Calculated properties

Compound	Symmetry	Method	Calculated smallest valence-to-conduction band separation at the same k-point [eV]	Bandgap calculated with spin–orbit coupling (SOC) [eV]
BiThO2(IO4)	Pc	HSE06	3.55	2.70